Computed values

| compound | symmetry | system | theory | remark | result |
|---|---|---|---|---|---|
| Ta₂CN | P6̄2m, #189 | (2,2) superlattice | PBE | - | volume 12 Å³/atom |
| Pd4SnPbGe2 | Pm | 1 + 1 superlattice | r²SCAN | - | formation energy -0.4 eV/atom |
| Ba₂CoAgAs₂ | Pmm2, #25 | - | PBEsol | - | lattice constant a 4.269 Å; lattice constant b 4.749 Å; lattice constant c 7.498 Å; density 6.460 g/cm³; mean distance to the nearest neighbour 2.716 Å; mean distance from Ba to its 12 nearest neighbours 3.437 Å |
| MgHgTe2 | P3m1 | - | r²SCAN | doubtful: it includes the strain energy of another functional's geometry | formation energy -0.6 eV/atom |
| Ti₂MoWSe₈ | P6̄m2, #187 | (1,1) superlattice | rev-vdW-DF2 | - | density of states within about 0.4 eV of the Fermi level 0.336 states/eV per atom |
| CrFeCN | P3m1 | 1 + 1 superlattice | LDA | - | net magnetic moment 0.5 μB/atom |
| Si₂SnGe | Pmm2, #25 | (2,2) superlattice | PBEsol | - | density 4.289 g/cm³; mean distance to the nearest neighbour 2.421 Å; lattice constant a 4.055 Å; lattice constant b 6.695 Å; lattice constant c 14.12 Å; mean distance from Ge to its 4 nearest neighbours 2.457 Å |
| SnSiCS | - | 2D form, bilayer, one layer rotated by 180°, Sn directly above Sn | LDA | doubtful | electron affinity 3.7 eV |